Simulation summary

compound & symmetry & case & method & remark & defect formation energy [eV] \\
\hline
Bi2Sb2SeS3Te2 & - & neutral S-on-Sb antisite (3-fold site) in a sheet, 20-atom cell, from the pure elements & PBE & - & 1.17 \\
WMo3N4 & P-6m2 & neutral Mo vacancy (site 1 of 2), 32-atom cell, from the pure elements & PET-MAD-S 1.6 (machine-learned potential) & - & 0.13 \\
SnGe2Si3N8 & Pm & neutral Ge vacancy (site 1 of 2), 28-atom cell, from the pure elements & PBE & - & 8.16 \\
ordered Zr₀.₅Ti₀.₅O₂ & Pnc2, no. 30 & neutral antisite Ti on the Zr sublattice, 24-atom cell, from the pure elements & PET-OMat-S (machine-learned potential) & - & 1.43 \\
nevskite (BiSe) & - & neutral antisite Bi on the Se sublattice (site 3 of 3), 36-atom cell, Bi-rich & MACE-MPA-0+D3(BJ) (machine-learned potential) & - & 0.14 \\
LaY3O6 & P3m1 & neutral La-on-Y antisite (site 3 of 3), 30-atom cell, from the pure elements & r2SCAN & - & 0.45 \\
SnGe₆C & P3m1, no. 156 & neutral Sn monovacancy, 32-atom cell, from the pure elements & PBE+D3 & doubtful: it includes the strain energy of another functional's geometry & 3.05 \\
Ge5SiN8 & I-4 & neutral Ge vacancy (site 1 of 2), 28-atom cell, from the pure elements & SevenNet-0 (machine-learned potential) & - & 8.31 \\
Hf₃Si₃P₈ & C2, no. 5 & neutral P monovacancy (site 4 of 4), 28-atom cell, from the pure elements & SCAN & doubtful: it includes the strain energy of another functional's geometry & 1.29 \\
HfZr₂TiO₈ & Pm, no. 6 & neutral O monovacancy (site 4 of 8), 24-atom cell, from the pure elements & MACE-MPA-0+D3(BJ) (machine-learned potential) & - & 4.25 \\
MgCd₂ZnS₄ & Pm, no. 6 & neutral S monovacancy (next to 3 Cd and 1 Mg), 32-atom cell, from the pure elements & PBEsol+D3 & doubtful: it includes the strain energy of another functional's geometry & 3.33 \\
HfNbW₂C₃ & R3m, no. 160 & neutral W monovacancy (6-fold site), 28-atom cell, from the pure elements & PET-OMat-S (machine-learned potential) & - & 2.89 \\
gamma-LiBO₂ & - & neutral native O interstitial, 32-atom cell, from the pure elements & PBEsol & - & 2.80 \\
zinc-blende GaP & - & neutral antisite Ga on the P sublattice, 32-atom cell, Ga-rich & PBEsol & - & 1.87 \\
ordered Sc₀.₅Ga₀.₅N & P3m1, no. 156 & neutral interstitial Li, 36-atom cell, from the pure elements & SevenNet-0 (machine-learned potential) & - & -0.02 \\
BN & P-6m2 & neutral B interstitial, 48-atom cell, N-rich & LDA & doubtful: it includes the strain energy of another functional's geometry & 9.12 \\
MoAl5 & P6322 & neutral H interstitial, 36-atom cell, Al-rich & PBE & - & 0.60 \\
Sb₂Te₃ & R3̄m, no. 166 & neutral Sb monovacancy, 35-atom cell, Te-rich & SevenNet-0+D3(BJ) (machine-learned potential) & - & 0.69 \\
HfTaC₂ & P4/mmm, no. 123 & neutral C monovacancy (next to 4 Hf and 2 Ta), 32-atom cell, from the pure elements & SCAN & doubtful: it includes the strain energy of another functional's geometry & 1.48 \\
ordered Si₀.₀₆₂₅Ge₀.₉₃₇₅ & P3m1, no. 156 & neutral Ge monovacancy (site 9 of 15), 48-atom cell, Ge-rich & LDA & doubtful: it includes the strain energy of another functional's geometry & 2.88 \\
WB & C2/c, no. 15 & neutral interstitial O, 32-atom cell, W-rich & r2SCAN & - & 2.39 \\
tetragonal VIr & - & neutral Ir monovacancy, under +0.75% of biaxial strain in the (001) plane, 32-atom cell, Ir-rich & optB88-vdW & doubtful: it includes the strain energy of another functional's geometry & 2.77 \\
CSi₂O₆ & C2, no. 5 & neutral Si monovacancy, 36-atom cell, from the pure elements & PBEsol & - & 14.77 \\
BiSb₃SeTe₅ & Cm, no. 8 & neutral antisite Sb on the Te sublattice (site 2 of 5), 30-atom cell, from the pure elements & PET-OMAD-S+D3(BJ) (machine-learned potential) & - & 0.42 \\